Task: estimate the LDA result for Al6GaInSb8 in Cm, monoclinic (remark: doubtful: it includes the strain energy of another functional's geometry).
Answer: energy of mixing from InAl3Sb4 and GaAl3Sb4 in the P3m1 structure -0.473 meV/atom